r2SCAN+rVV10 predicts that pyrite-type PdSb$_2$ has an a-axis plasma energy ħω_p of 2.85 eV, a plasma frequency ω$_p$ along b of 2.85 eV, a c-axis plasma energy ħω_p of 2.85 eV and a largest principal plasma frequency of 2.85 eV.